According to PBEsol, a neutral Ge-on-Co antisite (next to 3 Ge and 6 Hf) in HfCoGe (space group P-62c) (36-atom cell) has an electronic DOS in a window of about ±0.4 eV centered on the Fermi energy of 0.392 states/eV per atom.

At the r2SCAN+D3(BJ)-ATM level, a silicon substitutional on gallium (Si(Ga)) in Ga2Te3 (space group I4_1md, tetragonal) (1 out of 12) (remark: doubtful: it includes the strain energy of another functional's geometry) shows a substitution energy of 1.75 eV.

At the SevenNet-l3i5 (machine-learned potential) level, KHg4As3 (space group P4/mmm, tetragonal) (remark: doubtful: it relaxed to a cell whose proportions differ from the given one's by over 8%) shows an E_f of -0.03 eV/atom.

At the HSE06 level, the (100) face of Ca2MoN3 (space group P-1, triclinic) (9.8 Å thin film) shows a surface energy γ of 1.03 J m-2.

At the mBEEF level, In2GaP2As (space group P-3m1, trigonal) shows an electronic DOS in a window of about ±0.4 eV centered on the Fermi energy of 0.421 states/eV per atom.

At the HSE03 level, CaMgLa4Zn6 (space group I4/mmm) shows an electronic DOS in a window of about ±0.4 eV centered on the Fermi energy of 0.673 states/eV per atom and a maximum zone-centre vibrational frequency of the computational cell of 185.4 cm⁻¹.

According to TM, a neutral barium vacancy (V(Ba)) in BaCu4Se3 (space group Cmcm, orthorhombic) (32-atom supercell, referenced to the pure elements) (remark: doubtful: it includes the strain energy of another functional's geometry) has a ΔEf of 4.75 eV.

According to PBEsol, VMo3B4 (space group Pm) has an E_f of -0.63 eV/atom.

According to HISS, the (010) surface of Ti2WCu4Al (space group P21/m) (8.4 Å film) (remark: doubtful: it includes the strain energy of another functional's geometry) has a surface energy γ of 2.07 J m-2.

At the HSE06 level, a niobium substitutional on tantalum (Nb(Ta)) in A15 Ta3Au (space group Pm-3n, cubic) (1 out of 24) (remark: doubtful: the average over energy may be far from the value at the Fermi level itself, and can even change the other way) shows an electronic DOS in a window of about ±0.4 eV centered on the Fermi energy of 0.894 states/eV per atom.

At the optB88-vdW level, the (110) face of chalcopyrite ZnSiSb2 (12.8 Å thin film) shows an ionization potential of 4.74 eV.

According to N12, neutral interstitial niobium (Nb(i)) in Ag3NbSe2Te2 (space group Cmm2, orthorhombic) (calculated in a cell of 32 atoms) (remark: doubtful) has a calculated maximum gap around the Fermi energy of 0.249 eV.

According to vdW-DF2, the (001) surface of Ta2Ru (space group I4/mmm) (9.7 Å film) (remark: doubtful: it includes the strain energy of another functional's geometry) has a surface energy γ of 3.04 J m-2.

At the MS1 level, a fluorine substitutional on nitrogen (F(N)) in Co3N (space group P6_322, hexagonal) (1 out of 6) (remark: doubtful: it includes the strain energy of another functional's geometry) shows a substitution energy of -1.19 eV.

According to PBEsol, Ga2Al2NP3 (space group Cm, monoclinic) has a softest optical mode frequency at q = 0 (negative if unstable) of 86.08 cm⁻¹.

According to PBEsol, a slab cut parallel to the (10-10) plane of Sc2Co3Al (about 9 Å thick, orientation given in the ordered crystal's axes, with iridium in place of the outermost cobalt) has a workfunction of 3.82 eV.